Calculated properties

Compound & Space group & Functional & Result \\
\hline
orthorhombic MoSnO4 & Cmmm, no. 65 & DFT (r2SCAN) & cohesive energy 5.26 eV/atom \\
trigonal Ir3Rh2AgSb4Te8 & P-3, no. 147 & r2SCAN+rVV10 & cohesive energy 4.19 eV/atom; DOS(EF) 0.156 per eV per atom \\
trigonal AlGa2CaON3 & P3m1, no. 156 & DFT (r2SCAN) & cohesive energy 5.02 eV/atom \\